Calculated properties

Formula	Symmetry	Functional	Relative energy E_rel (reference: Cm structure) [meV per atom]
SiC	P63/mmc	GFN1-xTB (tight binding)	638.9